{"formula": "Li4OBr2", "sg": "I4/mmm, no. 139", "case": "+2% biaxial strain in the (110) plane, other dimensions held", "xc": "DFT (r2SCAN)", "remark": "doubtful", "harmonic mean of the directional hole effective masses [mₑ]": 2.425}
{"formula": "W2V2CN3", "sg": "Cmmm, no. 65", "xc": "DFT (r2SCAN)", "atomic volume [Å3/atom]": 9.6}